First-principles data

* tetragonal perovskite NaTaO3: r²SCAN (on a learned potential's structures, which DFT didn't relax again where its forces were small, with any size correction from that potential's own relaxations) oxygen vacancy migration energy for three-dimensional diffusion 0.62 eV
* inverse spinel NiFe2O4 in Imma, orthorhombic: r²SCAN+U (on a learned potential's structures, which DFT didn't relax again where its forces were small, with any size correction from that potential's own relaxations) (remark: here with no correction for the supercell's size) oxygen vacancy migration energy for three-dimensional diffusion 1.04 eV
* La3FeO6 in Cmc21, orthorhombic: r²SCAN (on a learned potential's structures, which DFT didn't relax again where its forces were small, with any size correction from that potential's own relaxations) (remark: here with no correction for the supercell's size) oxygen vacancy migration energy for three-dimensional diffusion 1.26 eV
* GaTiTaO6 in P42nm, tetragonal: r²SCAN (on a learned potential's structures, which DFT didn't relax again where its forces were small, with any size correction from that potential's own relaxations) oxygen vacancy migration energy for three-dimensional diffusion 1.40 eV
* CuNbO3 in C2/m, monoclinic: r²SCAN+U (on a learned potential's structures, which DFT didn't relax again where its forces were small, with any size correction from that potential's own relaxations) (remark: here with no correction for the supercell's size) oxygen vacancy migration energy for three-dimensional diffusion 2.31 eV
* CuTaO3 in R-3c, ion: O, by: vacancy, directions: 3: r²SCAN (on a learned potential's structures, which DFT didn't relax again where its forces were small, with any size correction from that potential's own relaxations) (remark: here with no correction for the supercell's size) oxygen vacancy migration energy for three-dimensional diffusion 0.88 eV
* spinel Cu2GeO4 in I41/amd: r²SCAN+U (on a learned potential's structures, which DFT didn't relax again where its forces were small, with any size correction from that potential's own relaxations) (remark: here with no correction for the supercell's size) oxygen vacancy migration energy for three-dimensional diffusion 1.40 eV
* AlRuO4 in P21/c, monoclinic: r²SCAN (on a learned potential's structures, which DFT didn't relax again where its forces were small, with any size correction from that potential's own relaxations) oxygen vacancy migration energy for three-dimensional diffusion 1.96 eV
* Sr4Ti3Nb2O15 in R-3m, rhombohedral: r²SCAN (on a learned potential's structures, which DFT didn't relax again where its forces were small, with any size correction from that potential's own relaxations) oxygen vacancy migration energy for three-dimensional diffusion 0.78 eV
* Gd3In5O12 in Ia-3d, cubic: r²SCAN (on a learned potential's structures, which DFT didn't relax again where its forces were small, with any size correction from that potential's own relaxations) (remark: here with no correction for the supercell's size) oxygen vacancy migration energy for three-dimensional diffusion 0.46 eV
* lithiowodginite (LiTa3O8): r²SCAN (on a learned potential's structures, which DFT didn't relax again where its forces were small, with any size correction from that potential's own relaxations) (remark: here with no correction for the supercell's size) oxygen vacancy migration energy for three-dimensional diffusion 1.63 eV
* Ba2Y2O5 in C2/m, monoclinic: r²SCAN (on a learned potential's structures, which DFT didn't relax again where its forces were small, with any size correction from that potential's own relaxations) oxygen vacancy migration energy for three-dimensional diffusion 1.37 eV
* Sr3MgIrO6 in R-3c, rhombohedral: r²SCAN (on a learned potential's structures, which DFT didn't relax again where its forces were small, with any size correction from that potential's own relaxations) oxygen vacancy migration energy for three-dimensional diffusion 1.79 eV